product complex of the gas-phase silylation Rh(Me-amd)(CO)2 + Si2H6 → Rh(SiH3)(CO)2 + SiH3N(C(CH3)(NCH3))(CH3), singlet; Me-amd: N,N'-dimethylacetamidinate / ωB97X-D3(BJ) / Si-N internuclear distance for the bond formed in going from reactants to products 1.77 angstrom / Mayer bond index of the Si-N bond that the reaction creates 0.90
rutile germanium dioxide, Zn replacing Ge (Zn_Ge), net spin 1 μB at charge -1 and 0 μB at charge -2 / HSE06 (remark: from an extrapolated curve; such barriers missed their lab check, and real ones can be far lower) / ΔE_b for hole capture, q = -2 (classical, from potential energy curves along the configuration coordinate) 0.04 eV
antipolar orthorhombic (Pbca) ZrO2 with N on 3.12% of the anion sites and compensating vacancies on 1.56% of the O sites, clamped to the polar phase's (111) plane at -2% biaxial strain, in its own lowest orientation, Zr32O61N2 cell / r2SCAN+rVV10 / effective coordination of Zr atoms 6.7 / mean bond distance of Zr to its bonded neighbours 2.135 angstrom / effective coordination of O atoms 3.4 / mean bond distance of O to its bonded neighbours 2.134 angstrom / effective coordination of N atoms 3.9 / mean bond distance of N to its bonded neighbours 2.123 angstrom
cristobalite-like germanium diselenide (I-42d, #122), Cu replacing Ge (Cu_Ge) / r2SCAN+rVV10 (remark: the spin is unsure) / unpaired electron count at charge +2 1 / unpaired electron count at charge -2 1 / unpaired electron count at charge -3 0.0 / μ_Cu in the PAW sphere at defect charge state q = +2 0.22 μ_B / μ_Cu in the PAW sphere at defect charge state q = -2 0.33 μ_B
surface reaction CH3OH_ads → CH3O_ads + H_ads on Ir(111) with 9.7 × 10¹⁴ cm⁻² of preadsorbed O, 1.03 nm² cell / RPBE//rev-vdW-DF2 (remark: the layer rearranges into a higher form than its reference, and a lower one may exist; the barrier may be too high, as the path starts above the reactants' lowest state; the search may have missed a lower arrangement of the layer) / reverse activation energy relative to the separately adsorbed products 0.35 eV
amorphous phase of In-Ga-Zn-O with 3:2:1 cation stoichiometry, O atom (bonded to 1 In and 2 Ga; 2.43 Å from the defect) at an O vacancy with one H 2.3 Å away (charge -1; as H on metal; the missing O was bonded to 2 In and 2 Ga; the metals nearest to the vacant site are In at 1.8 Å, Ga at 2.2 Å, In at 2.4 Å, Ga at 2.4 Å and In at 2.8 Å) / HSE06 on r2SCAN geometries (remark: such values missed their lab check; a learned potential made the glass; metals trap two of the electrons, and in HSE06 such forms are almost never as stable as charge +1) / C_Q (e²qQ/h) of ¹⁷O 4.65 MHz
gaseous SiEt2Cl2, name: dichlorodiethylsilane / binary-encounter-Bethe (BEB) theory on G0W0 levels//ωB97X-D3(BJ) (remark: not checked against measurements) / electron-impact ionisation rate coefficient for Maxwellian electrons at kT = 2 eV 3.5e-16 m³/s / electron-impact ionisation rate coefficient for Maxwellian electrons at kT = 3 eV 3.5e-15 m³/s / electron-impact ionisation rate coefficient for Maxwellian electrons at kT = 5 eV 2.7e-14 m³/s / electron-impact ionisation rate coefficient for Maxwellian electrons at kT = 10 eV 1.5e-13 m³/s
bare (111)-oriented palladium surface, Cl atom (in Cl3Si; bonded to Si; one of 2 alike) of reacted SiCl4 (split into Cl3Si (on Pd) and Cl (on Pd)), coverage 0.95 per nm² / PBEsol ΔSCF on r2SCAN+rVV10 geometries (remark: not checked against measurements; other products may be lower) / ΔBE(Cl 2p3/2) vs. Cl bonded to Si in SiCl4(g) (adsorbate-free surface work function Φ added) -3.01 eV